Calculated properties

DFT-r2SCAN predicts that Ni7Ge4 in Imm2 has a lowest plasmon of 19.38 eV.
DFT-r2SCAN gives the 193Ir Mössbauer spectrum of Y2NiIrAl4 in Amm2 a quadrupole splitting (Ir) of -0.32 mm/s, a field gradient Vzz (Ir) of -1.88 ×10²¹ V/m² and a field gradient's asymmetry (Ir) of 0.79.
r2SCAN with HSE06 band edges gives W_Re in Li5ReO6 in C2/m (under the most favorable growth conditions for the defect) a formation energy with Fermi level in mid gap of 0.71 eV.
r2SCAN + spin-orbit coupling predicts that Fe3Co in R-3m has an orbital moments (spins along c, Fe) of 0.049 μB and an orbital moments (spins along a, Fe) of 0.050 μB.